DFT results

SevenNet-l3i5 (machine-learned potential) predicts that Ta₃Nb₂Rh (P4/mmm, tetragonal) (remark: without LO-TO splitting) has a highest zone-center phonon frequency of 196 cm-1.

r²SCAN predicts that SrS3 (Aea2) has a volume of 25.2 Å³/atom.

r²SCAN+D3(BJ) gives PoPBr (P3m1, trigonal) a volume of 27.8 Å³/atom.

sX-LDA predicts that BaLuCuCoO₅ (P4mm, tetragonal) has a largest spin moment on one atom of 3.314 μB.

optPBE-vdW gives CaMgGa₂Al (I4̄m2, tetragonal) a density of states within about 0.2 eV of the Fermi level of 0.252 states/eV per atom.

GGA-PBEsol predicts that CGeSi₃ (C2/m, monoclinic) (at 4 GPa) has a longest distance from Ge to its first shell of neighbours of 2.055 Å and a change in volume of -3.399 %.

MS1 gives VRu₃ (P6₃/mmc, hexagonal) (+1.8% shear, axes [0001] and [112̄0]) a density of states within about 0.2 eV of the Fermi level of 1.346 states/eV per atom.

BEEF-vdW predicts that TiCo4Ge3 (I4/mmm) has a net magnetic moment of 0.44 μB/atom.

GGA-PBEsol predicts that B8 beryllium telluride has a formation energy of 0.06 eV/atom.

r²SCAN gives Pb₃Sn₂BeTe₆ (C2/m, monoclinic) a hole mass (harmonic mean over directions) of 0.223 m_e.

Experimentally, Y2C3 (Pu2C3 type, I-43d) has a density of 5.09 g/cm³ (X-ray density; prepared at 70 kbar, 1300 C, X-ray diffraction). r²SCAN gives Y2C3 (I-43d) (-1% uniaxial strain along [110]) a density of 5.069 g/cm³, a mean distance to the nearest neighbour of 1.789 Å, a longest distance from Y to its first shell of neighbours of 3.060 Å and a mean transverse strain of 0.534 %.

BEEF-vdW predicts that MnFeCo₄Ga₂ (R3̄m, rhombohedral) (ordered R3̄m structure with 100% unlike-atom pairs) has a net magnetic moment of 1.15 μB/atom.

r²SCAN predicts that HfNb2MoC4 (C2/m) (-1.5% uniaxial strain along [001]) has a volume of 11.2 Å³/atom.

GW (G0W0@HSE06) predicts that KAg₃HgC₆N₆ (P312, trigonal) has a calculated smallest direct gap of 5.186 eV.

rev-vdW-DF2 gives Ta₃W₂Mo₃ (Pmmm, orthorhombic) a formation energy of -0.13 eV/atom.

HSE gives GdCdAsO (P4/nmm, tetragonal) (-2.4% biaxial (001) strain at constant perpendicular cell length) a net magnetic moment of 1.75 μB/atom.